compound & system & method & remark & binding energy relative to 2 separated H interstitials 4.0 Å deep in amorphous SiO$_2$ (positive for binding), with the Fermi level at the a-ZrO$_2$ VBM [eV] \\
\hline
an O vacancy with added 2 H near the interface of amorphous ZrO2 on amorphous SiO2 & 0.3 Å into the amorphous ZrO2 from interface 1 & DFT-r2SCAN & one site in one model; a lower structure may be missing; the passivant doesn't stay bonded at the defect; a nearby site is lower; a lower state of another sort isn't counted; an unsure charge correction; not checked against measurements & 1.39 \\